O5Ta2 in Cmmm, (010)-oriented surface, 19.7 Å thick film by SCAN → ionization potential (IP) 5.91 eV
In2GaAs3 in Cc by vdW-DF-C09 (remark: doubtful: it includes the strain energy of another functional's geometry) → formation enthalpy -0.23 eV atom⁻¹
AlGaIn2O6 in Cm by MACE-MPA-0 (machine-learned potential) → average volume per atom 12.3 Å³ per atom
wurtzite TeZn in P63mc, (11-20)-oriented surface, 8.5 Å thick film by DFT (LDA) → electron affinity (EA) 3.38 eV [measured: TeZn (F-43m): electron affinity 3.5 eV (approximate value)]
AsMn2, thin (100)-oriented layer, ≈7 Å thick, Mn → Cu substitution at the outermost Mn sites by PW91 → mean density of states in a window of roughly ±0.2 eV centred on E_F 0.668 states/eV per atom, spin polarisation in the vicinity of the Fermi level 10.61 %, largest local spin magnetic moment μ_spin 3.142 μ_B
GeO8SiZr2 in I-4, neutral missing oxygen atom (next to 1 Si), pure-element reservoirs, 24-atom supercell by DFT-PBEsol → defect formation enthalpy ΔH_f 5.73 eV
O2Ti in P6222 by vdW-DF-cx → average electron effective mass 1.19 mₑ [measured: O2Ti (anatase, I41/amd): electron mass 1 m_e (approximate)]
LiScS2 in P-6m2 by DFT-PBEsol → average volume per atom 20.4 Å³ per atom
As3P in R-3m by PBE+D3(BJ) → ρ 5.345 g/cm3, mean NN distance 2.415 Å, cell length a 7.420 Å, cell length c 9.997 Å, average nearest-neighbor distance around As (CN = 3) 2.501 Å, average nearest-neighbor distance around P (CN = 3) 2.415 Å
HfO4Zr in I41/a, (110)-oriented surface, 7.1 Å thick film by DFT (LDA) → electron affinity (EA) 2.65 eV
In3SSe2 in Cm, 2D form, 2 layers thick by PBE+D3(BJ) → ionization potential (IP) 5.77 eV
InGaPSb in R3m, (11-20) surface, 6.3 Å film by DFT-PBEsol → electron affinity (EA) 4.82 eV
Co2Ni4P3 in Amm2 by PET-OMat-S (machine-learned potential) → Voigt–Reuss–Hill shear modulus 63.40 GPa, E_Hill 172.7 GPa, Γ-point frequency of the computational cell's topmost phonon branch 421.6 cm^-1, Poisson's ratio from the Hill-averaged bulk and shear moduli 0.362, longitudinal sound velocity v_l (polycrystalline) 6.230 km s⁻¹, transverse wave speed c_T in a polycrystalline solid 2.897 km s⁻¹
CHfN2Ti2 in P3m1, sodium dopant on a hafnium site, 1/4 substitution by DFT-PBE → cell length a 3.096 Å, cell length c 7.623 Å, average of the 6 shortest interatomic distances from the doping site 2.325 Å, ΔV/V (per-atom volumes) -0.238 %
As2Sb2SeS5, sheet by DFT-PBEsol (remark: doubtful) → ionization potential (IP) 5.12 eV
SnGe2SeTe2 in P3m1 by DFT-PBE → cell length a 4.237 Å, cell length c 10.97 Å, ρ 5.821 g/cm3, mean NN distance 2.855 Å, average nearest-neighbor distance around Se (CN = 6) 3.008 Å